DFT results

Within DFT (r2SCAN), BSe (R3m, no. 160) (carriers: electrons, per-atom: 0.05) is found to have a SC transition temperature (r2SCAN, electron-doped, 0.05 e⁻/atom) of 23.1 K, an anisotropic T_c at a doping of 0.05 electrons per atom (r2SCAN) of 24.7 K, a r2SCAN electron-phonon coupling constant λ at a doping of 0.05 electrons per atom of 0.88 and an ω_log (r2SCAN, electron doping of 0.05 e/atom) of 34.5 meV. chalcopyrite As₂GeMg (carriers: electrons, per-atom: 0.05) was studied in DFT (r2SCAN), where its SC transition temperature (r2SCAN, electron-doped, 0.05 e⁻/atom) equals 8.7 K, its anisotropic T_c at a doping of 0.05 electrons per atom (r2SCAN) equals 9.1 K, its r2SCAN electron-phonon coupling constant λ at a doping of 0.05 electrons per atom equals 1.06 and its ω_log (r2SCAN, electron doping of 0.05 e/atom) equals 9.9 meV. RhScTe (F-43m, no. 216) (carriers: electrons, per-atom: 0.05) was studied in DFT (r2SCAN), where its SC transition temperature (r2SCAN, electron-doped, 0.05 e⁻/atom) equals 0.0 K, its anisotropic T_c at a doping of 0.05 electrons per atom (r2SCAN) equals 0.1 K, its r2SCAN electron-phonon coupling constant λ at a doping of 0.05 electrons per atom equals 0.29 and its ω_log (r2SCAN, electron doping of 0.05 e/atom) equals 19.6 meV. BTe (P63/mmc) (carriers: electrons, per-atom: 0.05) was studied in DFT (r2SCAN), where its SC transition temperature (r2SCAN, electron-doped, 0.05 e⁻/atom) equals 8.4 K, its anisotropic T_c at a doping of 0.05 electrons per atom (r2SCAN) equals 9.7 K, its r2SCAN electron-phonon coupling constant λ at a doping of 0.05 electrons per atom equals 0.66 and its ω_log (r2SCAN, electron doping of 0.05 e/atom) equals 28.2 meV. GaInSe₂ (R3m, no. 160) (carriers: electrons, per-atom: 0.05) was studied in DFT (r2SCAN), where its SC transition temperature (r2SCAN, electron-doped, 0.05 e⁻/atom) equals 3.6 K, its anisotropic T_c at a doping of 0.05 electrons per atom (r2SCAN) equals 3.5 K, its r2SCAN electron-phonon coupling constant λ at a doping of 0.05 electrons per atom equals 0.74 and its ω_log (r2SCAN, electron doping of 0.05 e/atom) equals 8.6 meV. Within DFT (r2SCAN), HHgS₂Ta (R3m, no. 160) (carriers: electrons, per-atom: 0.05) is found to have a SC transition temperature (r2SCAN, electron-doped, 0.05 e⁻/atom) of 19.9 K, an anisotropic T_c at a doping of 0.05 electrons per atom (r2SCAN) of 22.8 K, a r2SCAN electron-phonon coupling constant λ at a doping of 0.05 electrons per atom of 1.79 and an ω_log (r2SCAN, electron doping of 0.05 e/atom) of 11.8 meV. BrGaTe (Pnnm, no. 58) (carriers: electrons, per-atom: 0.05) was studied in DFT (r2SCAN) (remark: the doped crystal may be unstable), where its SC transition temperature (r2SCAN, electron-doped, 0.05 e⁻/atom) equals 18.1 K, its anisotropic T_c at a doping of 0.05 electrons per atom (r2SCAN) equals 18.3 K, its r2SCAN electron-phonon coupling constant λ at a doping of 0.05 electrons per atom equals 3.49 and its ω_log (r2SCAN, electron doping of 0.05 e/atom) equals 5.5 meV. HfSe₄Sn (P2/c, no. 13) (carriers: electrons, per-atom: 0.05) was studied in DFT (r2SCAN), where its SC transition temperature (r2SCAN, electron-doped, 0.05 e⁻/atom) equals 1.2 K, its anisotropic T_c at a doping of 0.05 electrons per atom (r2SCAN) equals 1.2 K, its r2SCAN electron-phonon coupling constant λ at a doping of 0.05 electrons per atom equals 0.46 and its ω_log (r2SCAN, electron doping of 0.05 e/atom) equals 12.5 meV. Within DFT (r2SCAN), As₂Ca₂Zn (Cmc2₁, no. 36) (carriers: electrons, per-atom: 0.05) is found to have a SC transition temperature (r2SCAN, electron-doped, 0.05 e⁻/atom) of 1.9 K, an anisotropic T_c at a doping of 0.05 electrons per atom (r2SCAN) of 2.4 K, a r2SCAN electron-phonon coupling constant λ at a doping of 0.05 electrons per atom of 0.57 and an ω_log (r2SCAN, electron doping of 0.05 e/atom) of 9.2 meV. Within DFT (r2SCAN), BCl₃Mo₈S₁₆ (R32, no. 155) (carriers: electrons, per-atom: 0.05) is found to have a SC transition temperature (r2SCAN, electron-doped, 0.05 e⁻/atom) of 20.4 K, an anisotropic T_c at a doping of 0.05 electrons per atom (r2SCAN) of 20.2 K, a r2SCAN electron-phonon coupling constant λ at a doping of 0.05 electrons per atom of 1.74 and an ω_log (r2SCAN, electron doping of 0.05 e/atom) of 12.2 meV.